Computed values

zinc-blende indium phosphide, Be–N defect pair (Be(In)–N(P)), charge +2, Cs symmetry
functional: HSE06 at r2SCAN's lattice
Be-N bond distance at the defect in the 64-site cell with one k-point: 1.543 Å